Calculated properties

- gas-phase ion-pair formation e⁻ + InMe(OEt) → In(OEt)⁺ + CH3⁻ + e⁻: r²SCAN-D4//ωB97X-D3(BJ) (remark: not checked against measurements) Eth (thermochemical, 0 K) 8.90 eV
- wurtzite AlN with Ca on 16.7% of the cation sites and Si on 16.7% of the cation sites, stress-free, one quasi-random Al32Ca8Si8N48 cell, uniform polarization reversal through the layered hexagonal structure: LDA (remark: not checked against measurements) energy barrier for polarization reversal 260.4 meV per formula unit, energy of the switched state referenced to the as-built state, dopants staying on the same sites -8.8 meV per formula unit, half the switched polarization along c 128.8 μC/cm²
- SiO₂ (amorphous, OH surface density 4.1/nm²), etch step (*O)2Si(OH)2 + H2O(g) + NH3(g) → (*O)Si(OH)3 + *OH + NH3(g) (H2O breaking the Si-O back bond, with NH3 as the proton's relay; once the site has reacted with 1 H2O), Si site with initial Si-O bond lengths of 1.61, 1.63, 1.63 and 1.63 Å, cleavage of the 1.63 Å bond, 1.45 nm² surface cell: transition-state theory on RPBE//r²SCAN+rVV10 (remark: r2SCAN+rVV10 missed its lab check on barriers; a higher saddle may lie on the way; one patch of a glass that a learned potential made; one site of one small amorphous model; the products lie above the transition state; the surface is metastable, as it has a lower form) log10(k/s⁻¹) for barrier crossing from the adsorbed state at 25 °C -8.5, log10(k/s⁻¹) for barrier crossing from the adsorbed state at 250 °C 0.4, log10(k/s⁻¹) for barrier crossing from the adsorbed state at 600 °C 5.1
- a-InGaZnO₄, O atom (bonded to 1 In, 1 Ga and 2 Zn; 3.54 Å from the defect) at interstitial H (charge -1; as H on metal; nearest metals Ga at 1.6 Å, Zn at 1.8 Å, Zn at 2.9 Å, Zn at 3.2 Å and Zn at 3.3 Å): HSE06 on r²SCAN geometries (remark: such values missed their lab check; a learned potential made the glass; the structure isn't a minimum in HSE06; usually not the lowest form at this charge) ¹⁷O quadrupole coupling constant (C_Q) 2.61 MHz